Computed values

CdAg2SiS2Te2 (Fmm2, No. 42); PET-OMAD-S (machine-learned potential); modulus of rigidity (Hill average) 15.02 GPa; Hill Young's modulus EH 41.09 GPa; largest normal-mode wavenumber at the simulation cell's Brillouin-zone center 444.2 cm^-1; Poisson's ratio νH in the Hill approximation 0.368; longitudinal acoustic velocity (polycrystalline average) 3.643 km/s; transverse acoustic velocity vT in polycrystalline form 1.663 km/s
InB3P2Sb2 (P3m1); HISS (remark: doubtful); calculated bandgap energy 0.2 eV